{"formula": "a-In-Ga-O (cation ratio In:Ga = 1:1)", "case": "O atom (bonded to 2 In and 2 Ga at 1.89 to 2.28 Å), defect-free, quenched sample 8", "xc": "r2SCAN with semicore states", "remark": "such values missed their lab check; a learned potential made the glass", "¹⁷O quadrupolar coupling constant C_Q [MHz]": -2.83}
{"formula": "gaseous RuH(cod)(OH)(CO)2", "case": "cod: 1,5-cyclooctadiene", "xc": "ωB97X-D3(BJ)", "dipole moment [D]": 4.14}
{"formula": "*CNH → *CN + *H on the Al/Ru-terminated RuAl(110) facet", "xc": "optB88-vdW//rev-vdW-DF2", "remark": "not checked against measurements", "reaction energy with each species adsorbed separately [eV]": -0.19}
{"formula": "Sn–O bond cleavage by F⁻ in the tin silicate cluster model Sn(OH)3-OSi(OH)3 in aqueous solution", "case": "3 further explicit waters, etchant at 1 mol/L, a path on which the metal first binds the new group", "xc": "ωB97M-V/SMD//B3LYP-D4", "remark": "this method missed its lab check; includes the metal's uptake of water; the metal may hold too few waters; forms with a further bridge, which can be much lower, were left out", "ΔG(separated reactants → product complex) at 25 °C [kJ mol⁻¹]": -57.0}